formula	case	method	remark	vertical level above valence band of orthorhombic Hf0.5Zr0.5O2 (charge -1 to 0) [eV]	relaxation energy after the vertical transition (charge -1 to 0) [eV]	mass-weighted displacement ΔQ between the charge states (0/-1) [amu^½ Å]
H interstitial near the o-Hf0.5Zr0.5O2(100)/a-SiO2 interface	site in a-SiO2 at 6.4 Å from interface no. 1, bound to 1 O in the +1 state and to 1 Si in the -1 state	HSE06	one site in one model; a metastable level; the H stays a proton, with its electrons on the stack's own atoms; its depth differs with its charge; this method missed its lab check; includes rebonding	0.85	2.95	11.5